Calculated properties

## monoclinic hafnium dioxide (P21/c), substitutional C impurity at the O site, in its lowest form at each charge
r2SCAN results
remark: not checked against measurements
transition level above valence band (+3/+1): 2.06 eV
pressure coefficient of the transition level's height above the valence band (+3/+1): 13 meV/GPa
pressure coefficient of the transition level's depth below the conduction band (+3/+1): -8 meV/GPa

## substitutional defect Na_W in an unsupported 2H-WSe2 sheet one monolayer thick
r2SCAN+rVV10 results
remark: such values missed their lab check
transition level above valence band (+1/0): 0.02 eV
transition level below conduction band (+1/0): 1.68 eV
transition level relative to the vacuum level (+1/0): -5.32 eV
transition level above valence band (0/-1): 0.84 eV
transition level below conduction band (0/-1): 0.86 eV
transition level relative to the vacuum level (0/-1): -4.51 eV

## 4H-SiC (P63mc), Ga on C's site, on the 2b site with 4 Si neighbours at a mean 1.88 Å
G₀W₀@r2SCAN + r2SCAN relaxation energies results
remark: the host's gap may be too narrow; not converged with the cell's size; not checked against measurements
transition level above valence band (0/-1): 1.79 eV
measured: SiC (4H, P63mc): defect level above the valence band = 0.3 eV (for Ga, acceptor)

## vacant Se site in free-standing monolayer 2H-MoSe2
rev-vdW-DF2 results
remark: such values missed their lab check
transition level above valence band (0/-1): 1.36 eV
transition level below conduction band (0/-1): 0.14 eV
transition level relative to the vacuum level (0/-1): -4.18 eV

## interstitial Cu in amorphous As2Se3, mean over cells' lowest sites
r2SCAN+rVV10 on r2SCAN geometries results
remark: not checked against measurements; a learned potential made the glass; the guest binds to a flaw of the glass in some cells
transition level above valence band (+1/-1): 0.65 eV

## α-Al2O3 (R-3c), Ge on Al's site next to a vacancy of O, in its lowest form at each charge
r2SCAN results
remark: not checked against measurements
transition level above valence band (+1/0): 4.87 eV
pressure coefficient of the transition level's height above the valence band (+1/0): 24 meV/GPa
pressure coefficient of the transition level's depth below the conduction band (+1/0): 25 meV/GPa

## wurtzite aluminium nitride, complex of a missing Al atom and a H interstitial, in its lowest form at each charge
HSE06 results
remark: not checked against measurements
transition level above valence band (-1/-2): 2.30 eV
pressure coefficient of the transition level's height above the valence band (-1/-2): 9 meV/GPa
pressure coefficient of the transition level's depth below the conduction band (-1/-2): 35 meV/GPa

## zinc-blende SiGe (F-43m), Ga on Si's site next to a vacancy of Si, an ordered alloy, net spin 0 μB at charge +1 and 1 μB at charge 0
DD-r2SCAN results
remark: the same atoms are lower as another defect
transition level above valence band (+1/0): 0.09 eV
transition level below conduction band (+1/0): 1.00 eV